Simulation summary

M06-HF predicts that MgPb$_2$SnSe$_4$ [C2/m] has a computed bandgap energy of 4.70 eV.